Calculated properties

Formula & Case & Method & Remark & Result \\
\hline
hydrogen-terminated silicon (111) surface (one H per topmost atom) after uptake of 3.5 HCl per square nanometer & recoil ejection of Cl from the surface, kick along the outward normal to the Cl atom, which has 1 Cl-Si bond to the surface and is outermost, 1.15 nm² cell at 0 K, one trajectory after a recoil of 4.271 eV, the departing fragment being the kicked atoms with any ligands that hung on them, less any that have broken away & r2SCAN molecular dynamics & - & KE_⊥ of the departing fragment at 293.94 fs 0.06 eV \\
amorphous HfO₂ slab, bare before O was replaced by 2 Br at 2.5 per nm² & recoil ejection of Hf from the surface, kick along the outward normal to the Hf atom, which has 3 Hf-O and 4 Hf-Br bonds to the surface and lies 1.62 Å below the highest atom, 1.19 nm² cell at 0 K, one trajectory after a recoil of 12.24 eV, the departing fragment being the kicked atoms with any ligands that hung on them, less any that have broken away & r2SCAN molecular dynamics & may be off, as the trajectory didn't conserve energy well; a learned potential made the glass & KE_⊥ of the departing fragment at 15.48 fs 10.09 eV; KE_⊥ of the departing fragment at 32.93 fs 6.19 eV; KE_⊥ of the departing fragment at 53.93 fs 3.14 eV; KE_⊥ of the departing fragment at 86.93 fs 1.29 eV; KE_⊥ of the departing fragment at 143.93 fs 0.33 eV; KE_⊥ of the departing fragment at 275.92 fs 0.74 eV \\